2H-carborundum (space group P63mc, no. 186), start: r²SCAN, carriers: holes by G₀W₀@r²SCAN -> hole mass by G0W0, in the lightest direction 1.10 mₑ, hole mass by G0W0, in the heaviest direction 1.34 mₑ, assured density-of-states mass of the holes by G0W0 1.66 mₑ, complexity factor of the holes by G0W0 1.7, assured complexity factor of the holes by G0W0 1.7